mercury cadmium ruthenium selenide (Hg3Cd8RuSe12) (No. 1) by r²SCAN+rVV10 → mass density 6.24 g/cm^3, formation energy with respect to competing phases 127 meV atom⁻¹, E_coh 2.63 eV per atom
Ga8SbP7 (No. 216) by the study of doping limits (r²SCAN, against HSE06's band edges) → CBM energy minus n-type Fermi-level pinning energy -0.24 eV, p-type pinning level E_pin − E_VBM -0.64 eV, lower of the n-type and p-type doping limits -0.64 eV
beta-NaFeO2-type magnesium silicon nitride by a search for surface states (r²SCAN) → computed extent of unoccupied surface states into the band gap 1.30 eV, computed intrusion of filled surface bands into the bulk gap 0.76 eV, computed total in-gap energy width of surface states 2.06 eV
Ca3BN3 (No. 123) by DD-RSH-CAM → computed DD-RSH-CAM E_g(min. direct) − E_g(fundamental) 0.01 eV
Ag2MgGeS4 (No. 7) by DFT (r2SCAN) → volume per atom 22.4 Å³/atom
zirconium tantalum carbide (ZrTa3C4) (No. 139), neutral point defect V_C by DFT (r2SCAN) → M_tot(with vacancy) − M_tot(pristine) 0.00 μ_B
sulvanite-type copper niobium selenide by DFT (r2SCAN) → magnetic moment per atom 0.00 μ_B/atom
MgTiN2 (R-3m) by a search for surface states (r²SCAN) → computed extent of unoccupied surface states into the band gap 0.00 eV, computed intrusion of filled surface bands into the bulk gap 0.00 eV, computed total in-gap energy width of surface states 0.00 eV